Simulation summary

DFT-LDA run on Al8As7Sb (C2), Ga substituting for Al (site 2 of 4), 1 in 16 (remark: doubtful: it includes the strain energy of another functional's geometry) finished: energy of substitution = 0.29 eV
WC run on LiOH (lithium hydroxide), v_H^{×} in a sheet, 24-site supercell (remark: doubtful) finished: electron affinity (EA) = 4.52 eV
r2SCAN+D3(BJ) run on trigonal selenium (P3121), Se_i^{×}, 27 atoms per supercell, pure elements as reference finished: defect formation enthalpy ΔHf = 1.25 eV
GGA-PBEsol run on TaP (P-6m2) finished: lattice parameter a = 3.285 Å, length of lattice vector c = 3.317 Å, calculated density = 11.36 g/cm3, avg. NN distance rNN = 2.519 Å, shortest nearest-neighbor distance = 2.519 Å [measured: TaP (NbAs type, I41md): density 10.9 g/cm³]